Task: estimate the r²SCAN result for C trapped at a vacancy of Al in Ni2Al3 (P-3m1) (the lowest of the inequivalent Al sites, C next to 4 Ni and 1 Al) (remark: not checked against measurements).
Answer: binding energy of interstitial carbon to the vacancy excluding ZPE (positive for attraction) 1.61 eV and Eb of interstitial C to the vacancy (with ZPE, Eb > 0 for attraction) 1.67 eV

Task: estimate the CCSD(T)//ωB97X-D3(BJ) result for gaseous WSCl (name: chlorosulfidotungsten) (remark: not checked against measurements).
Answer: adiabatic ionization energy 8.26 eV and vertical electron affinity 1.98 eV

Q: What does harmonic transition-state theory on optB88-vdW//rev-vdW-DF2 give for *COOH → *CO2 + *H on Mo(110) predosed with oxygen to 10.7 atoms nm⁻² (A = 1.12 nm²) (remark: the same calculation in rev-vdW-DF2 missed its lab check on clean surfaces' barriers; the layer has a lower arrangement that the search missed; the barrier may be far too high, as the path may not begin at the reactant's lowest pose; the layer rearranges into a higher form than its reference, and a lower one may exist)?
A: The log10 of the rate constant of the forward reaction in s⁻¹ at 200 °C is -4.2, the log10 of the rate constant of the forward reaction in s⁻¹ at 300 °C is -1.2 and the log10 of the rate constant of the forward reaction in s⁻¹ at 400 °C is 0.9.

Q: What does harmonic transition-state theory on rev-vdW-DF2 give for the reaction Rh(hfac)(CO)2* + O* → Rh(hfac)(CO)* + CO2* on Rh(211) (hfac: hexafluoroacetylacetonate) (remark: this method missed its lab check on barriers; the saddle is only one stage's, and another may be higher; DFT didn't follow the whole path)?
A: The log10 k_fwd (s⁻¹ per site, unit coverages) at 200 °C is -2.7, the log10 k_fwd (s⁻¹ per site, unit coverages) at 300 °C is -0.1, the log10 k_fwd (s⁻¹ per site, unit coverages) at 400 °C is 1.8 and the log₁₀(k_−1/s⁻¹), reverse step, per site with θ = 1 for each reacting adsorbate, T = 300 °C is 2.1.

Q: What does rev-vdW-DF2//r²SCAN+rVV10 give for bis(ethylcyclopentadienyl)ruthenium adsorbed on a full inhibitor layer of trichloro(propyl)silane (bound by Si(nPr)Cl3 → SiC3H7Cl2* + Cl*; 1.7 per nm²), less one molecule per cell, on bare TiN(100) surface (supercell area of 1.78 nm²) (remark: not checked against measurements)?
A: The molecular ΔE_ads (negative for binding) is -1.45 eV.

Q: What does a collision-limit estimate on PBE0-D3(BJ) with Lindemann falloff give for the gas-phase reaction Al(CH3CH(CH2)CH3)2(Me-amd) → Al(CH3CH(CH2)CH3)(Me-amd) + CH3CH(CH2)CH3 (Me-amd: N,N'-dimethylacetamidinate) (remark: not checked against measurements)?
A: The log10(k_max / s⁻¹) at 300 °C in 100 Pa N2, with k_max an upper bound on the rate constant is -8.7.

Q: What does LAK on r²SCAN geometries give for an O atom (bonded to 1 Ga and 2 Zn; to 2 Ga and 1 Zn without the defect; 1.66 Å from the defect) at an O vacancy (charge +2; the missing O was bonded to 1 Ga and 2 Zn; nearest metals Ga at 1.8 Å, Zn at 2.1 Å, Zn at 2.2 Å, Ga at 3.2 Å and Zn at 3.5 Å) in amorphous Ga-Zn oxide (Ga:Zn = 1:1) (remark: such values missed their lab check; a learned potential made the glass)?
A: The ¹⁷O C_Q is 4.80 MHz.

Task: estimate the r²SCAN result for a Zn atom (bonded to 4 O at 1.88 to 2.17 Å) in amorphous In-Zn oxide (In:Zn = 1:3) (defect-free, quenched sample 1) (remark: such values missed their lab check; a learned potential made the glass; the sign means little, as η is near 1).
Answer: ⁶⁷Zn quadrupolar coupling constant C_Q -34.8 MHz and EFG asymmetry parameter η 0.90

Task: estimate the transition-state theory on r²SCAN+rVV10 result for the reaction O-H* + AlMe2(OiPr) → O-AlMe2* + iPrOH (AlMe2(OiPr) = isopropoxodimethylaluminium) at a full inhibitor layer of bis(dimethylamino)dimethylsilane (bound by SiMe2(NMe2)2 + H* → SiC4H12N* + C2H7N; 1.8 per nm²) on amorphous Al2O3 film surface with an areal OH density of 7.2/nm² (1.11 nm² surface unit cell, gas-phase pressure of 10 Pa) (remark: not checked against measurements; one patch of a glass that a learned potential made; the slab has a lower form; with estimated vibrations).
Answer: log10(net TOF / s⁻¹) at 150 °C, without competing reactions -3.2, log10(net TOF / s⁻¹) at 250 °C, without competing reactions 0.2 and log10(net TOF / s⁻¹) at 350 °C, without competing reactions 1.1

Q: What does B2GP-PLYP-D3(BJ)//ωB97X-D3(BJ) give for the gas-phase dissociative electron attachment e⁻ + Ir(CO)(CNMe) → Ir(CNMe)⁻ + CO (CNMe: methyl isocyanide) (remark: not checked against measurements; includes a large, rough spin-orbit shift)?
A: The thermochemical threshold at 0 K is 1.24 eV.

Task: estimate the LDA result for Al-substituted rutile TiO2 (8-f.u. supercell, 2 Al_Ti, 1 oxygen vacancy) (lowest-energy ordering sampled, (110) thin film, 50% of the misfit with SnO2 accommodated elastically, Cm structure, undistorted rutile axes labeled so that a ≤ b) (remark: not checked against measurements; functionals disagree on whether it's polar; the cell is polar, so this may be a frozen ferroelectric's response; undoped rutile TiO2 comes out much too soft; includes local shifts around the defects).
Answer: P_ionic from formal oxidation states 22.2 μC cm⁻²

Q: What does B3LYP-D4/C-PCM give for the aqueous cleavage of the Si-O bond of Si(OH)2-O in the ring Si(OH)2O(Si(OH)2O) (a cluster model of strained SiO2) by acid hydrolysis with H3O⁺ (3 extra explicit H2O, [etchant] = 1 M, associative pathway) (remark: this method missed its lab check; the vibrations don't confirm a saddle; probably too high, as the hydronium must stay beside the bond)?
A: The Gibbs free energy increase at 25 °C between the two points that define the ωB97M-V barrier is 40.6 kJ/mol.

Q: What does rev-vdW-DF2 give for CH2CHCHC adsorbed on Si-terminated ZrSi2(021) (axes c < a < b) (remark: this method missed its lab check)?
A: The E_form using CH4 gas and H2 gas as references is 3.75 eV.

Q: What does r²SCAN give for a Ga atom (bonded to 4 O; 3.71 Å from the defect) at an O vacancy holding one H (charge +1; as H on metal; the missing O was bonded to 1 In and 2 Zn; nearest metals Zn at 1.8 Å, In at 2.2 Å, Zn at 2.9 Å, Ga at 3.1 Å and Ga at 3.2 Å) in amorphous InGaZnO4 of low density (5.24 g/cm³) (remark: such values missed their lab check; a learned potential made the glass)?
A: The ⁷¹Ga NMR quadrupolar coupling parameter C_Q is 18.4 MHz and the EFG asymmetry parameter η is 0.51.

Q: What does DD-PBE0 on HSE06 geometries give for a vacancy of Ga in wurtzite GaN (P63mc) (charge -2, spin 1/2, about Cs symmetry, nucleus: Ga with 4 N at 1.94 to 1.96 Å, 4.74 Å from the atom with the most spin, mean of 2 alike) (remark: the isotropic part lacks core polarization)?
A: The gallium-69 contact hyperfine constant is 4.12 MHz and the anisotropic part (A∥ − a_iso)/2 of the ⁶⁹Ga hyperfine interaction is 1.98 MHz.

Q: What does PBE0-D3(BJ) give for the gas-phase reaction MgHCl → MgCl + H?
A: The Mg-H internuclear distance to the outgoing ligand in the undissociated reactant is 1.685 Å, the total WMBO to the leaving ligand is 0.62, the relaxed force constant of the breaking bond is 159 N/m, the q_Bader(LG), reactant (LG = leaving group) is -0.74 e and the bond snapping energy (electronic, unrelaxed fragments) is 281 kJ/mol.

Q: What does optB88-vdW//rev-vdW-DF2 give for CH2CHCHCH2* → CH2CHCCH2* + H* on Ir(211) (remark: not checked against measurements)?
A: The ΔE_rxn (species adsorbed separately) is 0.28 eV.

Task: estimate the r²SCAN+rVV10 result for single Rh atom on freestanding monolayer 1H-MoSe2 with one Mo and three adjacent Se atoms removed from the upper face (adsorbed state for incidence from below).
Answer: QTAIM charge of Rh -0.12 e, μ_Rh (Hirshfeld) 0.03 Bohr magnetons, net magnetic moment (spin) 1 Bohr magnetons, distance of closest approach between Rh and Se atoms 2.39 Å and distance of closest approach between Rh and Mo atoms 2.78 Å

Q: What does HSE06 on r²SCAN geometries give for an O atom (bonded to 2 In and 1 Ga; 2.90 Å from the defect) at an O vacancy holding one H (charge -1; as H on metal; the missing O was bonded to 2 In and 1 Ga; nearest metals In at 1.8 Å, In at 2.1 Å, Ga at 2.1 Å, In at 3.7 Å and Ga at 3.7 Å) in amorphous InGaO_x (In/Ga = 1/1) (remark: such values missed their lab check; a learned potential made the glass; metals trap two of the electrons, and in HSE06 such forms are almost never as stable as charge +1)?
A: The ¹⁷O C_Q is 5.69 MHz.

Q: What does one-shot HSE06 on r²SCAN+rVV10 orbitals and geometries give for a free-standing (112) film of 8 cation layers cut from tetragonal (P42/nmc) Hf0.5Zr0.5O2 (indexed on a 3.6 × 3.6 × 5.2 Å cell, Hf and Zr in alternate planes, with 3 NH3 taken up on each face per 37 Å² cell) (remark: this method missed its lab check; it may have no barrier to the lower form; some molecules are loosely bound and turn easily; sensitive to the arrangement of H; only metastable; the k-mesh can miss a band edge)?
A: The E_vac − E_VBM(bulk) averaged over both surfaces is 5.87 eV.

Q: What does r²SCAN give for Cl substituting for Ti at the coincidence interface of C54 TiSi2(001) with bcc Ta(110) (one solute atom per 1.18 nm², matched at 6:15 surface cells, rotated by 10.7°, Ta strained by 1.6% and 0.2%, with a the shortest axis and c the longest) (remark: not checked against measurements; an idealized interface, with no sites tried inside the Ta; the conductor would break within itself first)?
A: The free-surface segregation energy from a substitutional site in bulk TiSi2 (negative if bound), solute on the TiSi2 fracture surface is -6.27 eV.

Q: What does r²SCAN+rVV10//rev-vdW-DF2 give for CH3Cl* → CH3* + Cl* on Ru(0001) (remark: not checked against measurements)?
A: The ΔE_rxn (species adsorbed separately) is -2.19 eV.

Task: estimate the r²SCAN result for a suspended (111)-oriented film, 4.04 nm in thickness, of NiSi2 (#225) (39 atomic layers, Si termination top and bottom, bulk-truncated d12(Si–Ni) = 0.78 Å, 300 K, I ∥ [10-1], site-projected within atomic spheres).
Answer: G_layer/G_total (ballistic, layer 19 from the top, Si) 1.4 %, G_layer/G_total (ballistic, layer 20 from the top, Ni) 5.0 %, G_layer/G_total (ballistic, layer 21 from the top, Si) 1.4 %, G_layer/G_total (ballistic, layer 22 from the top, Si) 1.4 %, G_layer/G_total (ballistic, layer 23 from the top, Ni) 4.9 % and G_layer/G_total (ballistic, layer 24 from the top, Si) 1.4 %

Q: What does r²SCAN+rVV10 give for a free-standing (010) film of 10 cation layers cut from β (C2/m) Ga2O3 (indexed on a 12.2 × 3.0 × 5.8 Å cell, with 3 HCl taken up on each face per 69 Å² cell) (remark: not checked against measurements; sensitive to the arrangement of H)?
A: The mean M–(μ_3-O) bond distance on the face with the lower vacuum energy level is 1.88 Å, the mean Bader (AIM) charge per O atom bonded to 3 cations at the face whose vacuum level lies lower is -1.27 e, the average bond length d of OH with 2 cation neighbors on the lower-vacuum-level side is 1.95 Å and the average net Bader charge of OH with 2 cation neighbors at the lower-vacuum-level surface is -0.64 e.

Task: estimate the r²SCAN on r²SCAN+rVV10 geometries result for a Cl atom (in ClMoO2; bonded to Mo) of the adsorbed product of the step MoO2Cl2 → MoO2Cl* + Cl* on bare (111) slab of bixbyite-phase In2O3 (adsorbed at an areal density of 0.56/nm²) (remark: the product may have lower forms).
Answer: ground-state partial charge on Cl from Bader analysis -0.48 e, q_Bader(Cl) with the core hole (hole charge included) 0.15 e and core-hole-induced increase in the adsorbate's Bader electron count (overestimates CT) 0.29

Q: What does r²SCAN+rVV10 give for CO2 on substrate-free monolayer h-BN (adsorbed as the whole molecule, 0.74 per square nanometre) (remark: not checked against measurements)?
A: The binding energy to the surface (negative if bound) is -0.18 eV.

Q: What does r²SCAN give for an O atom (bonded to 1 In and 3 Ga; 3.71 Å from the defect) at interstitial H (charge +1; as a hydroxyl; nearest metals Ga at 2.3 Å, In at 2.4 Å, Ga at 2.5 Å, Ga at 2.8 Å and In at 3.0 Å) in amorphous In-Ga-Zn oxide (In:Ga:Zn = 2:1:1) (remark: not checked against measurements; a learned potential made the glass; without the cell's charged background, about 0.2 eV higher per unit of positive charge; with the core hole its sign may differ)?
A: The initial-state O 1s core-level shift (CLS) from the mean O binding energy in the defect-free film is 0.16 eV and the initial-state chemical shift of the O 1s XPS binding energy from the same atom's defect-free value is 0.12 eV.

Task: estimate the ωB97M-V//ωB97X-D3(BJ) result for the reaction CrO2F(g) → CrOF(g) + O(g) (remark: not checked against measurements; unsure, as CCSD(T) disagrees).
Answer: 0 K bond dissociation energy 4.24 eV

Task: estimate the r²SCAN+rVV10 result for the reaction Si-O + H2O → Si-OH + H-O of one molecule with one Si-O bond in SiO2 glass with six Si atoms per OH group (represented by Si36O75H6) (scissile bond of 1.62 Å chosen to give a low-energy product, attacked Si center 4-fold coordinated by O, departing O 2-fold by Si with a bond angle of 152°) (remark: barely checked against measurements; the glass is a bond-switching model; probably about 0.2 eV too low, to judge by coupled cluster on molecules).
Answer: energy of the transition state with respect to the separated reactants (free molecule and glass) 0.86 eV and barrier height from the molecule's lowest-energy configuration adjacent to the bond 1.66 eV

Task: estimate the transition-state theory on r²SCAN+rVV10 result for one Ne atom in P-doped amorphous SiO2 (PSG) with eight Si atoms for every P atom (simulation cell Si32P4O74) (bottleneck geometry for a single cell: centre to nearest atom of the empty glass 2.25 Å, ring composition 6 Si and 6 O, shortest guest–glass separation Ne···O 2.46 Å) (remark: not checked against measurements; the glass is a bond-switching model; the top is approximate, as no saddle converged; uncertain by an order of magnitude or more; a real film may be far more permeable).
Answer: decimal logarithm of the permeability P (mol m⁻¹ s⁻¹ Pa⁻¹) of that simulation cell in the dilute-gas limit at 25 °C -22.2, decimal logarithm of the permeability P (mol m⁻¹ s⁻¹ Pa⁻¹) of that simulation cell in the dilute-gas limit at 200 °C -19.2, decimal logarithm of the permeability P (mol m⁻¹ s⁻¹ Pa⁻¹) of that simulation cell in the dilute-gas limit at 400 °C -17.6 and decimal logarithm of the permeability P (mol m⁻¹ s⁻¹ Pa⁻¹) of that simulation cell in the dilute-gas limit at 900 °C -16.0

Q: What does ωB97M(2)//PBE0-D3(BJ) give for the gas-phase reaction SiHCl3 + HF → SiHFCl2 + HCl?
A: The enthalpy change of the reaction at 298 K is -49.9 kJ/mol.

Task: estimate the r²SCAN+rVV10 result for a C atom (bonded to H, 2 C and Hf; one of 2 alike) of intact adsorbed HfCp(NMe2)3 on bare C54-TiSi2(001) (coverage 0.64 per nm²) (remark: the thin slab distorts; the surface is metastable, as it has a lower form; partly dissociated, with a bond stretched by over 18%).
Answer: bond distance R(C–H) 1.08 Å, smallest bond length d(C–C) 1.40 Å, longest C-C bond distance 1.44 Å, bond distance R(C–Hf) 2.54 Å and height above the topmost non-hydrogen atom of the adsorbate-free surface 3.6 Å